First-principles data

reaction CuCl* + H* → Cu* + HCl* on Al-terminated θ-CuAl2(001) | rev-vdW-DF2 | Cu-Cl distance in the transition state (breaking bond) 3.03 Å | Cl-H distance in the transition state (forming bond) 1.35 Å | magnitude of the transition state's imaginary frequency (rigid slab) 40 cm-1 | net Bader charge on the adsorbate in the transition state -1.00 e | zero-point correction to the forward barrier -0.01 eV
reaction CuCl* + SiH3* → Cu* + SiH3Cl* on Cu(111) | rev-vdW-DF2 (remark: the saddle is only one stage's, and another may be higher; DFT didn't follow the whole path) | Cu-Cl distance in the transition state (breaking bond) 3.88 Å | Cl-Si distance in the transition state (forming bond) 2.11 Å | magnitude of the transition state's imaginary frequency (rigid slab) 32 cm-1 | net Bader charge on the adsorbate in the transition state -0.13 e | zero-point correction to the forward barrier 0.00 eV